Simulation summary

Task: estimate the HSE06 ΔSCF on r2SCAN+rVV10 geometries result for a surface Zr atom (bonded to 6 O, and to N of the adsorbate; 1.6 Å below the adsorbate-free surface's top heavy atom) beside intact adsorbed imidazole on hydroxylated monoclinic ZrO2(-111), with 4.5 bridging OH per nm² (coverage 0.75 per nm²) (remark: its lab check passed, but had no case like this; its calibration, in a metal, may not carry over; less sure for a transition metal in a compound).
Answer: Zr 3d5/2 BE (vs. E_vac of the adsorbate-free surface, one-point calibration to experiment) 185.84 eV